[rev-vdW-DF2] H-transfer step from adsorbed AlHCl2 to the W(110) surface, AlHCl2* → AlCl2* + H* (remark: this method puts whole depositions too far uphill; a pose with a barely broken bond is lower): reaction energy relative to isolated adsorbed species, without coadsorbate interactions = 0.12 eV
[CCSD(T)//ωB97X-D3(BJ)] gaseous BMe2(NH2), name: aminodimethylborane (remark: not checked against measurements): adiabatic IP = 9.78 eV
[r2SCAN+rVV10 on rev-vdW-DF2 geometries] clean monoclinic HfO2(001), ordered monolayer of the alcohol C4H10O (R-OH → RO* + H*, R = butyl, H* on a surface anion), 2.53 molecules per nm², 2 per cell (remark: not checked against measurements): grafting energy per molecule from the vapour onto the ungrafted surface (favourable when negative) = -2.74 eV
[HSE06 (relaxed in HSE06)] interstitial H in amorphous In-Ga-Zn oxide (In:Ga:Zn = 3:2:1), 174-atom sample no. 1, Fermi level at the conduction band minimum, against ½H2 (remark: a learned potential made the glass; not checked against measurements): formation energy E^f[X^q] of the lowest-energy site, q = +1 = -1.05 eV, formation energy E_f at the most favorable site for charge -1, with the -1 state restricted to the hydride = 0.65 eV
[transition-state theory on HSE06-D3(BJ)//r2SCAN+rVV10] amorphous Al2O3 with 7.2 OH per nm², MoOCl4 adsorbed on a full inhibitor layer of butylphosphonic acid (bound by BuPO3H2 + OH* → PC4H10O3* + H2O; 5.4 per nm²), less one molecule per cell,, 1.11 nm² cell, gas at 10 Pa (remark: not checked against measurements; one patch of a glass that a learned potential made; the reference layer relaxed to a lower form; the slab has a lower form; with estimated vibrations): log10 θ_mol,eq (fractional, non-reactive) at 400 °C = -5.8
[rev-vdW-DF2 on r2SCAN+rVV10 geometries] single W atom on unsupported 1H-phase MoSe2 monolayer with a pore left by removing one Mo and its full shell of six Se (remark: not checked against measurements; the empty opening is metastable; leaving the opening costs more): out-of-plane migration barrier through the layer from the landing site = 1.04 eV, penetration barrier through the sheet from the most stable site = 0.95 eV
[RPBE//rev-vdW-DF2] the reaction CCHCO* → CHC* + CO* on Ru(10-15): forward activation barrier from the adsorbed reactant = 0.00 eV
[HSE06 ΔSCF on r2SCAN+rVV10 geometries] amorphous SiO2 surface at a coverage of 4.1 OH per nm², F atom (in FN; bonded to N; accepting an H bond from O) of reacted NF3 (split into FNO (with O from the slab, with no bond to the surface) and 2 × F (on Si)), coverage 0.69 per nm² (remark: its lab check passed, but had no case like this; one small patch, and a learned potential made the glass; the surface is metastable, as it has a lower form; other products may be lower; less sure, as electrons probably drifted into a level that the hole pulls down): F 1s core-level binding energy (CLBE, from the surface's pre-adsorption vacuum level, aligned to one measured peak) = 690.54 eV
[HSE06 hybrid DFT] bixbyite In2O3 in Ia-3, Rh_In defect, S6-symmetric In site, neutral: on-site spring constant k_min of rhodium in the most compliant direction = 25.9 eV/Å², on-site IFC of Rh (intermediate axis) = 30.8 eV/Å², on-site force constant of Rh along the stiffest direction = 30.8 eV/Å²
[r2SCAN meta-GGA] halfway point of 1/6[11-2] slip on the (111) plane in random fcc Cu0.833Al0.167, without segregation (remark: not checked against measurements): generalized stacking fault energy = 146 mJ/m²
[ωB97M-V/SMD//B3LYP-D4] F⁻ attack on the germanium model cluster Ge(GeH3)2F-GeH3 with Ge–Ge bond rupture in aqueous solution, 3 further explicit waters, etchant at 1 mol/L, associative path (remark: this method missed its lab check; the vibrations don't confirm a saddle): Gibbs energy of the second transition state relative to the separated reactants (Ge-O forms and Ge-Ge breaks, 25 °C) = 116.1 kJ/mol
[r2SCAN meta-GGA] nitrogen-on-oxygen substitutional defect in amorphous indium-gallium-zinc oxide (In:Ga:Zn molar ratio of 1:1:2), at an O site originally bonded to Zn at 1.92 Å, Zn at 1.95 Å, In at 2.11 Å (remark: a learned potential made the glass; not checked against measurements, and a related check on crystals missed; one site in one model): energy of reaction of ½N2 with the oxygen vacancy of charge 0 to give a filled site of charge -1 (Fermi level at the bottom of the conduction band, negative if energetically favourable) = 0.83 eV, energy of reaction of ½N2 with the oxygen vacancy of charge +2 to give a filled site of charge -1 (Fermi level at the bottom of the conduction band, negative if energetically favourable) = 0.90 eV
[PBEsol (partly with r2SCAN force constants) + T-matrix and Boltzmann transport] zinc-blende AlAs in F-43m, interstitial B, charge +1, no free-carrier scattering, 1e20 defects/cm³ (remark: the same calculation in r2SCAN missed its lab check on dopants that give free carriers; the defect's scattering is probably a little low; from a small supercell, whose images affect the defect strongly; rough, as a distortion around the defect is nearly unstable; rough, as it relaxed to another structure than r2SCAN's; that move may be an artifact of one k-point): κL reduction at 300 K = 62 %, extra thermal resistivity at T = 300 K = 23 m K/kW
[ωB97M-V/SMD//B3LYP-D4] intermediate in the aqueous cleavage of the Zn-O bond of Zn(OH)(H2O)2-OGa(OH)2(H2O) (a cluster model of an oxide of In, Ga, Zn or Sn, such as IGZO or ITO) by HF, 3 further explicit waters, etchant at 1 mol/L, a path on which the metal first binds the new group; at this point: with the bond whole and a new group other than water on the metal: Wiberg bond index (WBI) for the Zn-O bond to the departing group = 0.16, IAO charge on the central Zn atom = 1.59 e, IAO charge on the leaving O = -0.98 e, bond order (Wiberg) of the new Zn–F linkage = 0.19
[B2GP-PLYP-D3(BJ)//ωB97X-D3(BJ)] gaseous Ga(NEt2), name: (diethylamido)gallium: vertical ionization energy = 7.79 eV
[r2SCAN+rVV10] hydroxylated monoclinic ZrO2(-111) with 4.5 bridging OH nm⁻², inhibitor layer of acetylacetone (enol) (bound by Hacac + OH* → C5H7O2* + H2O), 1.33 nm² cell, 0.8 molecules per nm²: highest occupied state of the slab referenced to the vacuum level = -5.74 eV, E_CBM − E_vac of the slab = -2.17 eV
[r2SCAN meta-GGA] cubic diamond (C), Zn_i defect, charge -1, 1 unpaired electron: on-site spring constant k_min of zinc in the most compliant direction = 33.2 eV/Å², on-site IFC of Zn (intermediate axis) = 38.1 eV/Å², on-site force constant of Zn along the stiffest direction = 52.4 eV/Å²
[HSE06 on r2SCAN+rVV10 geometries] zinc blende AlN doped with Hf on 6.25% of cation sites, charge-compensated by cation vacancies on 2.08% of cation sites, stress-free, one quasi-random Al44Hf3N48 cell (remark: this method missed its lab check): calculated bandgap energy (counting any defect levels) = 2.9 eV
[HSE06 on r2SCAN geometries] 3C-SiC (F-43m) with Al on 6.25% of the Si sites (3.0×10²¹ cm⁻³), periodic array of neutral dopants, at the undoped r2SCAN lattice, no spin-orbit coupling (remark: this method missed its lab check): calculated Δ(EC − EV) on doping for the host-like band edges = -0.098 eV
[RPBE//rev-vdW-DF2] SiHF2 on the Ni/Si-terminated (111) surface of NiSi (remark: the same calculation in rev-vdW-DF2 missed its lab check): reaction energy to form it from the gases HF, SiH4 and H2 = -2.66 eV
[CCSD(T)//ωB97X-D3(BJ)] F⁻ production by DEA to gas-phase HfF3(NH2) with HfF2(NH2) as the neutral fragment (remark: not checked against measurements): 0 K thermochemical threshold energy = 3.58 eV
[r2SCAN+rVV10//rev-vdW-DF2] surface reaction B2(ads) → 2 B(ads) on Si-terminated WSi2(112) (tetragonal phase) (remark: not checked against measurements; an adsorbed atom has sunk below the surface): reaction energy relative to isolated adsorbed species, without coadsorbate interactions = 0.39 eV
[transition-state theory with Eckart tunneling on r2SCAN-D4//ωB97X-D3(BJ)] gas-phase abstraction Ni(EtCp)2 + H → Ni(cyclo[C(CH2CH2)CHCHCHCH])(EtCp) + H2 (remark: not checked against measurements; spin-contaminated; part of the path wasn't followed, so the barrier may be higher): log10(k∞/cm³ molecule⁻¹ s⁻¹) at 100 °C = -12.8, log10(k∞/cm³ molecule⁻¹ s⁻¹) at 200 °C = -12.5, log10(k∞/cm³ molecule⁻¹ s⁻¹) at 300 °C = -12.2, log10(k∞/cm³ molecule⁻¹ s⁻¹) at 400 °C = -12.0
[DFT (PBEsol)] tetragonal P42/nmc ZrO2 with La and Ta substituting 3.12% and 3.12% of the cations, respectively, stress-free, one quasi-random Zr30LaTaO64 cell (remark: not checked against measurements): min(apc, bpc, cpc) = 5.081 angstrom, middle pseudocubic lattice parameter = 5.089 angstrom, largest of the three pseudocubic cell lengths = 5.197 angstrom